formula, system, theory, remark, result
"2-atom W cluster on hydroxylated α-Al2O3(0001), with 15.3 bridging OH per nm²", "lowest-energy geometry found, no chemical reaction with the support", r2SCAN+rVV10, this method missed its lab check; may include a change of the surface itself; rests on an intact structure that is metastable against reacting with the surface, per-atom dissociation energy of the supported cluster into isolated adatoms 1.85 eV; dissociation energy for loss of one atom as an isolated adatom 3.70 eV; per-atom energy with the bulk metal as zero 5.59 eV; energy released per atom on forming the adsorbed cluster from free gas-phase atoms (positive if exothermic) 2.76 eV
a 3-atom Al cluster on graphene, "lowest form found, unreacted with the surface", rev-vdW-DF2, the same calculation in r2SCAN+rVV10 missed its lab check, per-atom dissociation energy of the supported cluster into isolated adatoms 0.30 eV; dissociation energy for loss of one atom as an isolated adatom 0.80 eV; per-atom energy with the bulk metal as zero 1.94 eV; energy released per atom on forming the adsorbed cluster from free gas-phase atoms (positive if exothermic) 1.41 eV
Au_4 cluster adsorbed on Ru(0001), "lowest-energy geometry found, no chemical reaction with the support", RPBE, "the same calculation in r2SCAN+rVV10 missed its lab check; a larger cell may hold a lower, longer shape", per-atom dissociation energy of the supported cluster into isolated adatoms 0.00 eV; dissociation energy for loss of one atom as an isolated adatom -0.05 eV; per-atom energy with the bulk metal as zero -0.29 eV; energy released per atom on forming the adsorbed cluster from free gas-phase atoms (positive if exothermic) 2.75 eV; dissociation energy into adsorbed 2-atom and 2-atom clusters 0.03 eV
Pt_2 cluster adsorbed on W(110), "lowest-energy geometry found, no chemical reaction with the support", r2SCAN+rVV10, this method missed its lab check, per-atom dissociation energy of the supported cluster into isolated adatoms 0.04 eV; dissociation energy for loss of one atom as an isolated adatom 0.07 eV; per-atom energy with the bulk metal as zero -0.81 eV; energy released per atom on forming the adsorbed cluster from free gas-phase atoms (positive if exothermic) 6.92 eV
Ir_3 cluster on monolayer MoSe2, "lowest-energy geometry found, no chemical reaction with the support", r2SCAN+rVV10, this method missed its lab check; rests on an intact structure that is metastable against reacting with the surface, per-atom dissociation energy of the supported cluster into isolated adatoms 1.08 eV
"a 6-atom Al cluster on bare cubic TaN(100), distorted", "lowest form found, unreacted with the surface", RPBE, "the same calculation in r2SCAN+rVV10 missed its lab check; a larger cell may hold a lower, longer shape; a soft, vacancy-free slab, unlike the real crystal", per-atom dissociation energy of the supported cluster into isolated adatoms 0.23 eV; dissociation energy for loss of one atom as an isolated adatom 0.42 eV; per-atom energy with the bulk metal as zero 0.30 eV; energy released per atom on forming the adsorbed cluster from free gas-phase atoms (positive if exothermic) 2.85 eV; dissociation energy into adsorbed 4-atom and 2-atom clusters 0.41 eV; dissociation energy into adsorbed 3-atom and 3-atom clusters 0.34 eV
Cu_4/MgO(100) (clean surface), "lowest-energy geometry found, no chemical reaction with the support", HSE06+D3(BJ)//r2SCAN+rVV10, the same calculation in r2SCAN+rVV10 missed its lab check, per-atom dissociation energy of the supported cluster into isolated adatoms 0.95 eV; energy released per atom on forming the adsorbed cluster from free gas-phase atoms (positive if exothermic) 2.05 eV; dissociation energy into adsorbed 2-atom and 2-atom clusters 1.04 eV
Ag_4 cluster on monolayer WSe2, "lowest-energy geometry found, no chemical reaction with the support", r2SCAN+rVV10, this method missed its lab check, per-atom dissociation energy of the supported cluster into isolated adatoms 0.94 eV; dissociation energy for loss of one atom as an isolated adatom 1.48 eV; per-atom energy with the bulk metal as zero 1.52 eV; energy released per atom on forming the adsorbed cluster from free gas-phase atoms (positive if exothermic) 1.65 eV; dissociation energy into adsorbed 2-atom and 2-atom clusters 1.39 eV
"5-atom W cluster on TiN(111), with a full layer of O in the places of the next N, and H on one O in three", "lowest-energy geometry found, no chemical reaction with the support", r2SCAN+rVV10, this method missed its lab check; rests on an intact structure that is metastable against reacting with the surface; an idealized termination, per-atom dissociation energy of the supported cluster into isolated adatoms 2.31 eV; dissociation energy for loss of one atom as an isolated adatom 4.08 eV; per-atom energy with the bulk metal as zero 3.52 eV; energy released per atom on forming the adsorbed cluster from free gas-phase atoms (positive if exothermic) 4.83 eV; dissociation energy into adsorbed 3-atom and 2-atom clusters 5.75 eV
a 6-atom Pd cluster on bare GaN(10-10), "lowest form found, unreacted with the surface", DFT (PBEsol), "the same calculation in r2SCAN+rVV10 missed its lab check; a larger cell may hold a lower, longer shape", per-atom dissociation energy of the supported cluster into isolated adatoms 0.66 eV; dissociation energy for loss of one atom as an isolated adatom 0.89 eV; per-atom energy with the bulk metal as zero 0.91 eV; energy released per atom on forming the adsorbed cluster from free gas-phase atoms (positive if exothermic) 3.53 eV; dissociation energy into adsorbed 4-atom and 2-atom clusters 1.76 eV; dissociation energy into adsorbed 3-atom and 3-atom clusters 1.84 eV
Au_3 cluster adsorbed on Cu(111), "lowest-energy geometry found, no chemical reaction with the support", DFT (PBEsol), the same calculation in r2SCAN+rVV10 missed its lab check, per-atom dissociation energy of the supported cluster into isolated adatoms 0.16 eV; dissociation energy for loss of one atom as an isolated adatom 0.36 eV; per-atom energy with the bulk metal as zero 0.25 eV; energy released per atom on forming the adsorbed cluster from free gas-phase atoms (positive if exothermic) 3.48 eV
Au_2 on 2D hexagonal BN (monolayer), "lowest-energy geometry found, no chemical reaction with the support", HSE06+D3(BJ)//r2SCAN+rVV10, the same calculation in r2SCAN+rVV10 missed its lab check, per-atom dissociation energy of the supported cluster into isolated adatoms 1.24 eV; dissociation energy for loss of one atom as an isolated adatom 2.48 eV; energy released per atom on forming the adsorbed cluster from free gas-phase atoms (positive if exothermic) 1.56 eV
"a 4-atom Sb cluster on Si(111), with one CH3 on each top Si atom", "lowest form found, unreacted with the surface", HSE06+D3(BJ)//r2SCAN+rVV10, the same calculation in r2SCAN+rVV10 missed its lab check, per-atom dissociation energy of the supported cluster into isolated adatoms 2.22 eV; energy released per atom on forming the adsorbed cluster from free gas-phase atoms (positive if exothermic) 2.43 eV; dissociation energy into adsorbed 2-atom and 2-atom clusters 3.42 eV
a 4-atom W cluster on monolayer MoS2, "lowest form found, unreacted with the surface", r2SCAN+rVV10, this method missed its lab check; rests on an intact structure that is metastable against reacting with the surface, per-atom dissociation energy of the supported cluster into isolated adatoms 2.69 eV; dissociation energy for loss of one atom as an isolated adatom 4.70 eV; per-atom energy with the bulk metal as zero 3.74 eV; energy released per atom on forming the adsorbed cluster from free gas-phase atoms (positive if exothermic) 4.61 eV; dissociation energy into adsorbed 2-atom and 2-atom clusters 5.26 eV
W_6 cluster adsorbed on Al(111), "lowest-energy geometry found, no chemical reaction with the support", DFT (PBEsol), the same calculation in r2SCAN+rVV10 missed its lab check; rests on an intact structure that is metastable against reacting with the surface, per-atom dissociation energy of the supported cluster into isolated adatoms 2.23 eV; dissociation energy for loss of one atom as an isolated adatom 2.96 eV; per-atom energy with the bulk metal as zero 2.25 eV; energy released per atom on forming the adsorbed cluster from free gas-phase atoms (positive if exothermic) 6.89 eV; dissociation energy into adsorbed 3-atom and 3-atom clusters 2.64 eV
a 6-atom Co cluster on bare monoclinic HfO2(-111), "lowest form found, unreacted with the surface", rev-vdW-DF2, the same calculation in r2SCAN+rVV10 missed its lab check; rests on an intact structure that is metastable against reacting with the surface; a cluster changed between flat and heaped in this method; the flat form isn't level, per-atom dissociation energy of the supported cluster into isolated adatoms 1.67 eV; dissociation energy for loss of one atom as an isolated adatom 2.29 eV